[DFT-HSE06] TiAs₂O₇ [P2₁/c]: calculated min. direct gap = 4.79 eV
[r2SCAN+rVV10] Sr₂CuZn [P6₃/mmc]: bulk modulus B = 24 GPa